1. C46H26Br6N8O12 (P-1, no. 2): HSE06+D3(BJ) theoretical band gap 2.25 eV
2. HfTaNb2Ni4Si8 (I4mm, no. 107), spin-unpolarized: optB88-vdW electronic density of states near the Fermi level (within about 0.4 eV) 0.581 states/eV per atom